DFT results

Task: estimate the DFT-r2SCAN result for Sr on In's site in ZnInGaO4 (R3m) (ordered model, charge -1).
Answer: strontium–oxygen distance for the 6 closest oxygen neighbors 2.43 Å and harmonic strontium–oxygen stretch constant for the 6 closest oxygen atoms 3.5 eV/Å²